First-principles data

We ran PBE+U on Gd2Ru4Ge5 [Cmcm] and found that its formation energy per atom is -0.4 eV/atom.
We ran DFT-r2SCAN on TaW4Mo4 [I4/mmm] and found that its formation energy per atom is -0.1 eV/atom.
When As2S5 [C2/m] is calculated with HSE06+D3(BJ) (remark: doubtful: it includes the strain energy of another functional's geometry), the formation energy per atom is 0.0 eV/atom. As measured, As2S5 (phase not stated) has a formation enthalpy of -146 kJ/mol, or -0.216 eV/atom (298 K).
We ran DFT (LDA) on B3AlP3As [Pmm2] (remark: doubtful: it includes the strain energy of another functional's geometry) and found that its formation energy per atom is -0.2 eV/atom.
When Sr4Bi2S [I4/mmm] is calculated with DFT-r2SCAN, the formation energy per atom is -1.4 eV/atom.
We ran DFT-HSE06 on PbPtO3 [Cmcm] and found that its formation energy per atom is -0.7 eV/atom.
We ran DFT-r2SCAN on RuIrCu3Al5 [Cm] and found that its formation energy per atom is -0.5 eV/atom.
When HfSnMgN [Cmcm] is calculated with MS-B86bl (remark: doubtful: it includes the strain energy of another functional's geometry), the formation energy per atom is -0.1 eV/atom.
When Hf3SiO8 [I-42m] is calculated with DFT-PBEsol, the formation energy per atom is -3.4 eV/atom.
We ran PET-MAD-S 1.6 (machine-learned potential) on sodium aluminum fluoride [I4/mmm] and found that its formation energy per atom is -3.3 eV/atom. Experiment gives Na3AlF6 (cryolite, monoclinic, P21/c) a formation enthalpy of -3297 kJ/mol (298 K).
We ran DFT-PBEsol on La5OsSe4 [I4/m] and found that its formation energy per atom is -1.6 eV/atom.
When Cu2SnTe3 [Cm] (chemically ordered, Cm) is calculated with DFT-r2SCAN, the formation energy per atom is -0.1 eV/atom. As measured, Cu2SnTe3 (phase not stated) has a formation enthalpy of -118.7 kJ/mol (298 K, EMF).
We ran DFT-r2SCAN on Hf3SnSi [Cmmm] and found that its formation energy per atom is -0.6 eV/atom.
We ran rVV10 on Zr5Bi4 [P63/mcm] (remark: doubtful: it includes the strain energy of another functional's geometry) and found that its formation energy per atom is -0.3 eV/atom.
When Cu8SF6 [R-3] is calculated with SCAN (remark: doubtful: it includes the strain energy of another functional's geometry), the formation energy per atom is -1.0 eV/atom.
When Lu3Pb7 [Cmmm] is calculated with PET-OMat-S (machine-learned potential), the formation energy per atom is -0.2 eV/atom.
When KCuBi2O2Se2 [P-4m2] is calculated with WC (remark: doubtful: it includes the strain energy of another functional's geometry), the formation energy per atom is -0.6 eV/atom.
We ran MACE-MPA-0 (machine-learned potential) on SrB2PbO6 [R-3] and found that its formation energy per atom is -2.3 eV/atom.
When ordered Mg0.2Zn0.4Hg0.4Te [Imm2] is calculated with DFT-r2SCAN, the formation energy per atom is -0.5 eV/atom.
We ran DFT-PBEsol on TiIr2B4 [Immm] and found that its formation energy per atom is -0.5 eV/atom.
We ran rVV10 on Ti3Te4 [R-3m] and found that its formation energy per atom is -0.4 eV/atom.
When ordered GaP0.5As0.5 [P4/mmm] is calculated with r2SCAN+D3(BJ), the formation energy per atom is -0.1 eV/atom.
When TaVO5 [Pmc21] is calculated with DFT-PBEsol, the formation energy per atom is -2.5 eV/atom.
When Li2InBS4 [I-4] is calculated with PET-OMAD-S (machine-learned potential), the formation energy per atom is -0.9 eV/atom.